DFT results

[AM05] Li2N2Si (space group I4/mmm, no. 139): effective mass of electrons = 0.36 m_e
[GGA-PBEsol] GaInS2Te2Zn (space group P1, no. 1): effective mass of electrons = 0.13 m_e
[DFT-LDA] HfPtS8Sn2 (space group C2/m, no. 12): effective mass of electrons = 0.38 m_e
[TM] LiInS2 (space group P-4m2): effective mass of electrons = 0.24 m_e
[DFT-LDA] CaMgO6SrTe (space group Cm, no. 8): effective mass of electrons = 0.48 m_e
[rev-vdW-DF2] N3WY (space group Pm, no. 6): effective mass of electrons = 0.33 m_e
[r²SCAN] GeSi4Sn (space group P3m1, no. 156): effective mass of electrons = 0.28 m_e
[r²SCAN] InK2O4Y (space group P2/m, no. 10): effective mass of electrons = 0.36 m_e